Computed values

Ag2 Ba2 Ca3 in C2/m was studied in PET-MAD-S 1.6 (machine-learned potential) (remark: doubtful: it relaxed to a cell whose proportions differ from the given one's by over 8%), where its formation energy equals -0.19 eV atom⁻¹.
A neutral F monovacancy (VF) (5-fold site) in hexagonal rubidium hexafluorogermanate in P63mc (36-atom host supercell) was studied in r2SCAN, where its total spin magnetic moment of the cell equals 1 μB and its maximum local spin moment equals 0.166 μB.
Within r2SCAN, Pt7AlGe2 in I4/mmm is found to have an a-axis lattice constant of 3.983 Å and a c of 19.97 Å.
Within PBEsol, neutral B in an interstitial position (B_i) in Al3 Co1 Hf2 in P63/mmc (36-atom host supercell) is found to have a largest displacement magnitude among host-lattice atoms of 0.638 Å.
The (110) face of Al1 Ir1 Sc2 in P4/mmm (slab thickness = 11.6 Å) was studied in r2SCAN, where its average DOS within approximately ±0.2 eV of the Fermi level equals 0.556 states/eV per atom.
Within HSEsol, substitutional In on the Al site (InAl) in Al2 Cu3 Ti1 in P63/mmc (1 in every 12 substituted) is found to have an average DOS within approximately ±0.4 eV of the Fermi level of 0.367 states/eV per atom.
Within r2SCANh, Nb1 O5 Se1 in P1 is found to have a computed largest eigenvalue gap in the neighborhood of the Fermi level of 4.130 eV and a computed HOMO-LUMO gap of 4.130 eV.
A neutral Ca antisite on the Y site (CaY) in Ca1 Ga1 Ir2 Y1 in C2 (35-atom host supercell) was studied in PBEsol, where its average DOS within approximately ±0.4 eV of the Fermi level equals 0.495 states/eV per atom.
Within HSE06, Ge3 Si1 Sn3 in Cm is found to have an average DOS within approximately ±0.4 eV of the Fermi level of 0.029 states/eV per atom.
A neutral native P interstitial (P_i) in Mo2 P3 in P-6m2 (P-rich case, periodic cell with 35 atoms) was studied in LDA (remark: doubtful: it includes the strain energy of another functional's geometry), where its defect formation enthalpy ΔHf equals 3.94 eV.
Within HSE06, the (001) surface of WPt2 in Cmcm (9.0 Å film) (remark: doubtful: it includes the strain energy of another functional's geometry) is found to have a surface energy γ of 2.20 J/m2.
Substitutional Zr on the Hf site (ZrHf) (site 3 of 3) in C6 Hf5 Ti1 in P4/mmm (1 in every 20 substituted) was studied in LDA (remark: doubtful: it includes the strain energy of another functional's geometry), where its ΔE_sub equals 0.26 eV.
Within r2SCAN+rVV10, B1 Ni2 Pd1 in Cmcm is found to have a cell volume per atom of 10.2 A^3/atom.
Within r2SCANh, neutral O in an interstitial position (O_i) in Cd1 Mg1 S1 Se1 in Cm (36-atom host supercell) is found to have a computed largest eigenvalue gap in the neighborhood of the Fermi level of 2.754 eV and a computed HOMO-LUMO gap of 2.754 eV.
Substitutional Br on the Te site (BrTe) in Au1 Ba2 F2 Te2 in P-4m2 (1 in every 8 substituted) was studied in PET-MAD-S 1.6 (machine-learned potential), where its ΔE_sub equals -2.02 eV.
FePd2Ni6 in C2/m was studied in r2SCAN, where its a-axis lattice constant equals 10.87 Å, its unit-cell parameter b equals 3.575 Å, its c equals 5.737 Å, its crystallographic density Dx equals 9.747 g/cc, its nearest-neighbor distance averaged over all atoms equals 2.474 Å and its β angle of the conventional unit cell equals 108.4 °.